With HSE06 on r2SCAN geometries, we obtain for an O atom (bonded to 1 Ga and 3 Zn; 3.37 Å from the defect) at interstitial H (charge -1; as a hydroxyl; nearest metals Zn at 2.7 Å, In at 2.8 Å, Ga at 2.8 Å, In at 3.0 Å and Zn at 3.1 Å) in low-density a-InGaZnO4 (ρ = 5.24 g/cm³) (remark: such values missed their lab check; a learned potential made the glass; metals trap two of the electrons, and in HSE06 such forms are almost never as stable as charge +1; includes a lasting rearrangement of the glass) a quadrupole coupling C_Q of ¹⁷O of -2.71 MHz.